First-principles data

Within r²SCAN, the Si_In–Cd_In complex in InP (charge 0, Cs symmetry, local vibrational mode: the highest of 8 found about its light atoms, mainly a stretch of P-Si) (remark: further local modes may be missing) is found to have a share of the mode's kinetic energy (on the defect's Si) of 0.60, a share of the mode's kinetic energy (on a P 2.28 Å from the defect's Si) of 0.29, a share of the mode's kinetic energy (on a P 2.31 Å from the defect's Si) of 0.05 and an angle of the motion from a ⟨111⟩ direction (for the defect's Si) of 10 degrees.
Within r²SCAN, the Mg_Ga–B_Ga complex in GaN (charge 0, C1 symmetry, local vibrational mode: the 4th highest of 9, mostly of atoms other than the defect's B, in a phonon gap) is found to have a share of the mode's kinetic energy (on an N 1.49 Å from the defect's B) of 0.36, a share of the mode's kinetic energy (on an N 1.53 Å from the defect's B) of 0.26 and a share of the mode's kinetic energy (on an N 1.55 Å from the defect's B) of 0.22.
P on Ge's site in α-quartz GeO2 (P3121) (charge +1, C2 symmetry, local vibrational mode: the 9th highest of 9, in a phonon gap) was studied in r²SCAN, where its share of the mode's kinetic energy (on a nearby Ge, the lower in share of 2 such) equals 0.07.
Be on Si's site next to interstitial O in 4H-SiC (P63mc) (4H polytype, charge 0, Cs symmetry, local vibrational mode: the highest of 2, shared by the defect's Be and O) was studied in r²SCAN, where its share of the mode's kinetic energy (on the defect's Be) equals 0.60, its share of the mode's kinetic energy (on the defect's O) equals 0.33, its share of the mode's kinetic energy (on a C 1.71 Å from the defect's Be) equals 0.02 and its angle of the motion from the c axis (for the defect's Be) equals 36 degrees.